Simulation summary

Within PBEsol on HSE06 geometries, substitutional molybdenum on the silicon site in 4H-SiC (4H polytype, charge -1, spin 3/2, on the quasi-cubic site of Si, about Cs symmetry, nucleus: Si with 4 C at 1.85 to 1.89 Å, 3.11 Å from the atom with the most spin, mean of 2 alike) (remark: the isotropic part lacks core polarization) is found to have a ²⁹Si isotropic hf coupling (Axx + Ayy + Azz)/3 of -27.7 MHz and an anisotropic HF interaction constant b for ²⁹Si (defined by A∥ = a + 2b) of -0.98 MHz.
Within HSE, an interstitial chlorine atom in diamond cubic Si (space group #227) (charge 0, spin 1/2, about C2 symmetry, nucleus: Si with 4 Si at 2.36 Å, 5.04 Å from the atom with the most spin, mean of 2 alike) (remark: the cell is far too small for this state; sensitive to the k-mesh; rough, as it's sensitive to the k-mesh; the isotropic part lacks core polarization) is found to have a ²⁹Si isotropic hf coupling (Axx + Ayy + Azz)/3 of -14.1 MHz and an anisotropic HF interaction constant b for ²⁹Si (defined by A∥ = a + 2b) of -0.20 MHz.